Computed values

We ran DFT (PBE) on Al2Cs2SO3 (space group R-3m, rhombohedral) and found that its effective mass of electrons is 0.34 m0. When Ta3Mg (space group Pm-3n) is calculated with vdW-DF-C09, the electronic DOS in a window of about ±0.2 eV centered on the Fermi energy is 1.338 states/eV per atom.